We ran DFT-PBEsol on a 2D form of VSn$_2$S$_6$ (remark: doubtful) and found that its DOS within ~0.2 eV of E$_F$ is 0.397 states/eV per atom.

When Ga$_2$B$_2$N$_3$Sb (Amm2) is calculated with DFT-PBE (remark: doubtful), the DOS within ~0.2 eV of E$_F$ is 0.078 states/eV per atom.

We ran DFT-PBE on Cu4SbAs (P4mm) (+2.25% biaxial strain in the (001) plane, other dimensions held) and found that its DOS within ~0.2 eV of E$_F$ is 0.356 states/eV per atom.

We ran WC on a 2D form of SnSeTe (remark: doubtful) and found that its DOS within ~0.2 eV of E$_F$ is 0.145 states/eV per atom.

When a 2D form of NbSeTe is calculated with DFT (r2SCAN), the DOS within ~0.2 eV of E$_F$ is 0.930 states/eV per atom.

When TiSi (Cmmm) (Amm2 starting geometry) is calculated with DFT-PBE, the DOS within ~0.2 eV of E$_F$ is 0.539 states/eV per atom.

We ran vdW-DF-cx on YRe$_2$SiC (Cmcm) and found that its DOS within ~0.2 eV of E$_F$ is 0.446 states/eV per atom.

When InAlPSb (P3m1) is calculated with DFT (LDA), the DOS within ~0.2 eV of E$_F$ is 0.095 states/eV per atom.

When MnFe$_2$Co (Imm2) is calculated with optB88-vdW, the DOS within ~0.2 eV of E$_F$ is 1.055 states/eV per atom, the mean Fermi velocity ⟨v$_F$⟩ is 2.627 10⁵ m/s, the spin polarisation of the electronic states near the Fermi level is 26.10 % and the maximum local spin moment is 2.282 Bohr magnetons.

When VHfTaS$_6$ (P3m1) (+1% axial strain in the [1$\bar{1}$00] direction) is calculated with PBE+D3(BJ), the DOS within ~0.2 eV of E$_F$ is 0.349 states/eV per atom, the spin polarisation of the electronic states near the Fermi level is 39.02 %, the maximum local spin moment is 1.116 Bohr magnetons, the ΔE vs. the undeformed cell is 0.746 meV/atom and the σ$_{uniaxial}$ (tensile > 0) is 1.362 GPa.

We ran WC on a sheet of MoSe2 (remark: doubtful) and found that its DOS within ~0.2 eV of E$_F$ is 0.469 states/eV per atom.

We ran DFT-PBEsol on TaHf$_4$C$_2$N$_3$ (R$\bar{3}$m) ((0001)-plane biaxial strain: +2.4%) and found that its DOS within ~0.2 eV of E$_F$ is 0.285 states/eV per atom, its ΔE vs. the undeformed cell is 20.47 meV/atom and its ⟨σ$_∥$⟩ (tension positive) is 12.01 GPa.

We ran DFT-PBEsol on CdIn$_2$SnO$_6$ (P$\bar{6}$m2) and found that its DOS within ~0.2 eV of E$_F$ is 0.098 states/eV per atom.

When In3AlN3Sb (Pmm2) is calculated with vdW-DF-cx, the DOS within ~0.2 eV of E$_F$ is 0.139 states/eV per atom.

We ran DFT-PBEsol on TaZrW$_2$ (P2/m) and found that its DOS within ~0.2 eV of E$_F$ is 1.084 states/eV per atom and its mean Fermi velocity ⟨v$_F$⟩ is 4.419 10⁵ m/s.

We ran DFT-PBEsol on Ta$_5$CN$_4$ (R$\bar{3}$m) (at 3 GPa) and found that its DOS within ~0.2 eV of E$_F$ is 0.372 states/eV per atom.

We ran rev-vdW-DF2 on AgGaSeTe (Cm) (in the InGaSeTe lattice) and found that its DOS within ~0.2 eV of E$_F$ is 0.601 states/eV per atom and its mean Fermi velocity ⟨v$_F$⟩ is 4.277 10⁵ m/s.

We ran rVV10 on GaB3N2Sb2 (Pmm2) and found that its DOS within ~0.2 eV of E$_F$ is 0.113 states/eV per atom.

When ordered Sn$_{0.625}$Ge$_{0.375}$ (Cm) (under uniaxial strain of +3% in the [010] direction, other dimensions fixed) is calculated with DFT (r2SCAN), the DOS within ~0.2 eV of E$_F$ is 0.058 states/eV per atom, the ΔE vs. the undeformed cell is 7.247 meV/atom and the σ$_{uniaxial}$ (tensile > 0) is 2.616 GPa.

When HfNb$_3$Si$_3$Ge (Pm) (+1% axial strain in the [010] direction) is calculated with WC, the DOS within ~0.2 eV of E$_F$ is 0.577 states/eV per atom.

When PdNiSi2 (Pmn21) is calculated with PW91, the DOS within ~0.2 eV of E$_F$ is 0.267 states/eV per atom.

We ran revPBE on Ni$_2$GaBi (Pmn2$_1$) and found that its DOS within ~0.2 eV of E$_F$ is 0.605 states/eV per atom.

We ran DFT-PBEsol on Ga3N2As (Imm2) and found that its DOS within ~0.2 eV of E$_F$ is 0.056 states/eV per atom.

When InAl$_2$ (I4/mmm) is calculated with DFT (LDA), the DOS within ~0.2 eV of E$_F$ is 0.434 states/eV per atom.